At the r2SCAN+rVV10 level, an inhibitor layer of chlorotrimethylsilane (bound by SiMe3Cl → SiC3H9* + Cl*) on clean Mo(110) (in-plane cell area 1.54 nm², areal density of 0.7 molecules/nm²) (remark: its electronic state is in doubt) shows a mean Si-Mo bond length to the surface of 2.65 Å, a mean C-Mo bond length to the surface of 2.69 Å, a mean Bader charge of the largest adsorbed fragment of a molecule of -0.35 e and a supercell dipole moment change from the uninhibited surface, positive when the positive end points to the vacuum of 0.57 e Å.